Simulation summary

Compound, Space group, Functional, Result
LaWO4, "I41/a, no. 88", PET-MAD-S 1.6 (machine-learned potential), elastic constant C44 42.08 GPa; Poisson's ratio (Hill average) 0.358; longitudinal speed of sound in a polycrystal 5.054 km/s; transverse speed of sound in a polycrystal 2.379 km/s; elastic Debye temperature 328.8 K
Fe3CoSi4, "R3, no. 146", MACE-MPA-0 (machine-learned potential), elastic constant C44 132.0 GPa; Poisson's ratio (Hill average) 0.233; longitudinal speed of sound in a polycrystal 7.641 km/s; transverse speed of sound in a polycrystal 4.510 km/s; elastic Debye temperature 675.9 K
MgPt2Al, P4/mmm, PET-OMAD-S (machine-learned potential), elastic constant C44 77.39 GPa; Poisson's ratio (Hill average) 0.311; longitudinal speed of sound in a polycrystal 4.348 km/s; transverse speed of sound in a polycrystal 2.278 km/s; elastic Debye temperature 308.6 K
SnZnS2, P3m1, PET-MAD-S 1.6+D3(BJ) (machine-learned potential), elastic constant C44 13.13 GPa; Poisson's ratio (Hill average) 0.255